DFT results

With LAK on r2SCAN geometries, we obtain for a Zn atom (bonded to 4 O; 3.88 Å from the defect) at an O vacancy holding one H (charge -1; as H on metal; the missing O was bonded to 1 Ga and 3 Zn; nearest metals Zn at 1.8 Å, Zn at 1.9 Å, Ga at 2.3 Å, Zn at 2.4 Å and Zn at 3.3 Å) in amorphous Ga-Zn oxide (Ga:Zn = 1:2) (remark: such values missed their lab check; a learned potential made the glass; metals trap two of the electrons, and in HSE06 such forms are almost never as stable as charge +1; includes a lasting rearrangement of the glass) a quadrupole coupling C_Q of ⁶⁷Zn of 9.7 MHz.